DFT results

With r2SCAN+rVV10, we obtain for In4GeSe4 (Pa-3) a first-order pressure coefficient of the electronic gap of 57.2 meV/GPa, a calculated derivative of the band gap with respect to ln V of -1.90 eV, a calculated direct band gap deformation potential ∂Eg,dir/∂ln V of -1.90 eV and a bulk modulus of 33.2 GPa. Calculations on Ca3ZnGa3Ge2 (P-62m) with r²SCAN yield a ħω_p of 3.47 eV, a root-mean-square Fermi velocity of 5.77 ×10⁵ m/s, a ρλ of 25.4 ×10⁻¹⁶ Ω m², a minimum plasma frequency of 3.33 eV, a maximum plasma frequency of 3.74 eV and a product of resistivity and electron mean free path along the most favourable axis of 22.3 ×10⁻¹⁶ Ω m².